Simulation summary

crystal	symmetry	system	lab value	theory	remark	result
Hf3TiIr12	P4/mmm	neutral Hf vacancy (site 2 of 2), 32-atom cell, from the pure elements	-	r2SCAN+SOC	doubtful: it includes the strain energy of another functional's geometry	formation enthalpy 6.17 eV
tetragonal Ru2ScP2(100) slab	I4/mmm, No. 139	slab thickness = 4.0 Å	-	HSE06	-	vacuum work function 4.77 eV
Sc2CrMnCSi2	Cm	-	-	PBEsol+DMFT	-	maximum dynamically screened moment of a d shell in the paramagnetic state 0.473 μ_B; largest instantaneous d-shell moment m_inst 1.969 μ_B; QP mass enhancement 1.359
monoclinic Cr5W(100) slab	C2/m, No. 12	slab thickness = 8.6 Å	-	PBEsol	-	surface energy 3.72 J m⁻²
hexagonal Al3Ga2RuSc3(10-10) slab	P-62m, No. 189	slab thickness = 5.7 Å	-	HSE06	-	calculated band-gap energy 0.00 eV
tetragonal SnAuMg2	P4/mmm, No. 123	nickel-for-gold substitution, on 1 of 8 sublattice sites	-	PBEsol	doubtful	mean density of states in a window of roughly ±0.4 eV centred on EF 0.335 states/eV per atom
orthorhombic Bi2CaO4(010) slab	Fdd2, No. 43	slab thickness = 8.9 Å	-	HISS+SOC	-	calculated lowest direct bandgap 3.442 eV
Cd4ZnSeTe4	Cm	neutral Te vacancy (site 4 of 4), 30-atom cell	-	r²SCAN	-	calculated maximum gap around the Fermi energy 0.930 eV; calculated energy gap between occupied and unoccupied states 0.930 eV
Cr4Rh4Ni5	I4/m	(110) surface, 13.0 Å film	-	PBEsol	doubtful	vacuum work function 4.46 eV
orthorhombic Ni6PdPt	Pmm2, No. 25	-	-	EAM (force field)	-	V/N 11.7 Å^3/atom
monoclinic Cu8Pt3	C2/m, No. 12	aluminum-for-platinum substitution (next to 11 Cu and 1 Pt), on 1 of 9 sublattice sites	-	MACE-MPA-0 (machine-learned potential)	-	substitution energy E_sub -0.62 eV
orthorhombic Nb8Ge	Fmmm, No. 69	-	-	PBEsol	-	V/N 17.2 Å^3/atom
orthorhombic Al2GaNiRh2Ti3	Amm2, No. 38	neutral vacancy on the rhodium sublattice, supercell size: 27 atoms	-	r2SCAN+rVV10	-	mean density of states in a window of roughly ±0.4 eV centred on EF 0.604 states/eV per atom
Ti2Ge	-	film with its surfaces parallel to the (10-10) planes, roughly 12 Å in thickness, outermost Ti sites occupied by Zr	-	r²SCAN	-	mean density of states in a window of roughly ±0.2 eV centred on EF 0.693 states/eV per atom
orthorhombic Fe2SrOSe2	Pmmn, No. 59	calcium-for-strontium substitution, on 1 of 4 sublattice sites	-	PBEsol	not the ground state; doubtful: the moment doesn't fit the electron count, so bands are partly filled on this k-mesh	calculated energy gap between occupied and unoccupied states 0.000 eV
PtNi5	P4/mmm	(110) surface, 5.5 Å film	-	r2SCAN+rVV10	-	magnetization M 0.76 μB per atom
Li2CaAg2As2	R-3m	(10-11) surface, 3.7 Å film	-	PBEsol	-	surface energy 1.06 J m⁻²
Ti4TaN4	I4/m	W substituting for Ti, 1 in 16	-	SCAN+rVV10	-	mean density of states in a window of roughly ±0.4 eV centred on EF 0.372 states/eV per atom
tetragonal AlFrGe(100) slab	P4/nmm, No. 129	slab thickness = 10.8 Å	-	TASK	doubtful: the average over energy may be far from the value at the Fermi level itself, and can even change the other way	mean density of states in a window of roughly ±0.2 eV centred on EF 0.100 states/eV per atom
monoclinic BiFeSc4(001) slab	C2/c, No. 15	slab thickness = 5.2 Å	-	r2SCAN+SOC	-	surface energy 1.25 J m⁻²
CoAuIn2Sb2	-	film with its surfaces parallel to the (11-20) planes, film thickness ~9 Å, plane indexed on the ordered lattice, Sn replacing the outermost In atoms	-	HSE06	-	vacuum work function 4.65 eV
rhombohedral LaBaNO	R3m, No. 160	-	-	HSE06	-	calculated band-gap energy 1.93 eV
Sc2Ru3Al	Cmmm	(010) surface, 19.7 Å film	-	r²SCAN	-	surface energy 2.05 J m⁻²
tetragonal Li4OBr2(100) slab	I4/mmm, No. 139	slab thickness = 5.8 Å	-	HSE12s	-	calculated band-gap energy 4.88 eV
rhombohedral In2Sc3Y2N7	R3m, No. 160	lutetium-for-scandium substitution (site 3 of 3), on 1 of 9 sublattice sites	-	MS-B86bl	doubtful: it includes the strain energy of another functional's geometry	substitution energy E_sub 0.21 eV
chalcopyrite CdSiAs2	-	-	band gap 1.52 eV	HSE06	-	calculated maximum gap around the Fermi energy 1.440 eV; calculated energy gap between occupied and unoccupied states 1.440 eV
ZrSnS2Se2	C2/m	Te substituting for Se (next to 1 Sn and 2 Zr), 1 in 8	-	rVV10	doubtful: it relaxed to a cell whose proportions differ from the given one's by over 8%	mean density of states in a window of roughly ±0.4 eV centred on EF 0.288 states/eV per atom
tetragonal NbNiO4	I4_1md, No. 109	-	-	PBEsol	-	enthalpy of formation -1.85 eV atom⁻¹
orthorhombic AuIr3Y2Si4	C222, No. 21	neutral vacancy on the gold sublattice, supercell size: 40 atoms	-	r²SCAN	-	mean density of states in a window of roughly ±0.4 eV centred on EF 0.477 states/eV per atom
Hf10VSnSb4	C2	Bi substituting for Sb, 1 in 8	-	HSE06	-	substitution energy E_sub 0.97 eV
HfSn3S7Se	Cm	Sb substituting for S (site 5 of 7), 1 in 14	-	SevenNet-l3i5+D3(BJ) (machine-learned potential)	-	substitution energy E_sub 1.70 eV
MoNi2	I4/mmm	(001) surface, 5.4 Å film	-	r²SCAN	-	surface energy 2.36 J m⁻²